First-principles data

formula & system & theory & remark & mean travel of the anions relative to the cations [Å] & effective charge of an anion over its travel [e] \\
\hline
polar Pca2₁ HfO$_2$ with cation-site Sc and anion-site H fractions of 3.12% and 1.56% respectively & stress-free, one quasi-random Hf31ScO63H cell, uniform polarization reversal with oxygen crossing the cation planes, through Pbcm & r²SCAN+rVV10 & - & 0.694 & -2.01 \\
wurtzite-type AlN with calcium substituted on 16.7% and hafnium on 16.7% of the cation sites & (0001) film at +1% biaxial strain, one quasi-random Al32Ca8Hf8N48 cell, uniform polarization reversal through the layered hexagonal structure & r²SCAN+rVV10 & - & 1.060 & -3.06 \\
polar orthorhombic Hf$_{0.5}$Zr$_{0.5}$O$_2$ with Ti substituting for 12.5% of the cations & (111) film at +2% biaxial strain, one quasi-random Hf14Zr14Ti4O64 cell, uniform polarization reversal through the tetragonal structure & r²SCAN+rVV10 & - & 0.467 & -1.94 \\
Si-substituted wurtzite AlN (cation-site fraction 6.25%) with compensating cation vacancies (cation-site fraction 2.08%) & (0001) film at -2% biaxial strain, one quasi-random Al44Si3N48 cell, uniform polarization reversal through the layered hexagonal structure & r²SCAN+rVV10 & - & 1.246 & -2.93 \\
wurtzite-type AlN with gallium substituted on 4.17% and lutetium on 4.17% of the cation sites & stress-free, one quasi-random Al44Ga2Lu2N48 cell, uniform polarization reversal through the layered hexagonal structure & r²SCAN+rVV10 & - & 1.178 & -2.97 \\
Sc,Mo-codoped polar orthorhombic HfO$_2$ (Pca2₁) with 12.5% Sc and 6.25% Mo on the cation sites & stress-free, one quasi-random Hf26Sc4Mo2O64 cell, uniform polarization reversal through the tetragonal structure & r²SCAN+rVV10 & the tetragonal structure is distorted & 0.539 & -1.93 \\
vacancy-compensated Sc-doped Pca2₁ HfO$_2$, Sc on 12.5% of cation sites and vacancies on 3.12% of O sites & (001) film at +2% biaxial strain, one quasi-random Hf28Sc4O62 cell, uniform polarization reversal with the polar and spacer layers swapping roles & r²SCAN+rVV10 & - & 0.522 & -1.88 \\
wurtzite-type ZnO with lithium substituted on 25% and gallium on 25% of the cation sites & stress-free, one quasi-random Zn24Li12Ga12O48 cell, uniform polarization reversal through the layered hexagonal structure & r²SCAN+rVV10 & - & 1.196 & -1.99 \\
Y,Nb-codoped polar orthorhombic ZrO$_2$ (Pca2₁) with 6.25% Y and 6.25% Nb on the cation sites & (001) film at +2% biaxial strain, one quasi-random Zr28Y2Nb2O64 cell, uniform polarization reversal through the tetragonal structure & r²SCAN+rVV10 & the tetragonal structure is no minimum here, so the path may pass by others & 0.510 & -1.89 \\
polar Pca2₁ HfO$_2$ with cation-site Al and anion-site H fractions of 3.12% and 1.56% respectively & stress-free, one quasi-random Hf31AlO63H cell, uniform polarization reversal with the polar and spacer layers swapping roles & r²SCAN+rVV10 & - & 0.544 & -1.94 \\
wurtzite-type GaN with zinc substituted on 8.33% and hafnium on 8.33% of the cation sites & (0001) film at -2% biaxial strain, one quasi-random Ga40Zn4Hf4N48 cell, uniform polarization reversal through the layered hexagonal structure & r²SCAN+rVV10 & - & 1.330 & -2.91 \\
vacancy-compensated La-doped Pca2₁ HfO$_2$, La on 6.25% of cation sites and vacancies on 1.56% of O sites & (001) film at +2% biaxial strain, one quasi-random Hf30La2O63 cell, uniform polarization reversal with oxygen crossing the cation planes, through Pbcm & r²SCAN+rVV10 & - & 0.732 & -2.10 \\
vacancy-compensated Gd-doped Pca2₁ Hf$_{0.5}$Zr$_{0.5}$O$_2$, Gd on 6.25% of cation sites and vacancies on 1.56% of O sites & (001) film at +2% biaxial strain, one quasi-random Hf15Zr15Gd2O63 cell, uniform polarization reversal with oxygen crossing the cation planes, through Pbcm & r²SCAN+rVV10 & - & 0.732 & -2.08 \\